Computed values

Crystal	System	Method	Remark	Activation energy (E_a) relative to the adsorbed reactant state [eV]	Transition-state destabilization relative to the clean surface, both energies referenced to the gas (positive = less stable) [eV]
the reaction Rh(acac)3* → Rh(CH3C(O)CHC(CH2)O)(acac)2* + H* on Rh(211) precovered with 5.6 CO per nm²	1.78 nm² cell, acac: acetylacetonate	r2SCAN+rVV10//rev-vdW-DF2	the same calculation in rev-vdW-DF2 missed its lab check on clean surfaces' barriers; the slab's lower magnetic state isn't used	0.46	0.44